compound	space group	functional	result
UNa2TeO7	Ama2	r²SCAN	Kurtz–Perry effective second-harmonic generation coefficient dKP 1.29 pm/V; maximum SHG coefficient d for parallel pump and harmonic polarizations 2.11 pm/V; Miller δ 0.063 pm/V
cubic perovskite ZrBaO3	-	r²SCAN	Kurtz–Perry effective second-harmonic generation coefficient dKP 0.00 pm/V; maximum SHG coefficient d for parallel pump and harmonic polarizations 0.00 pm/V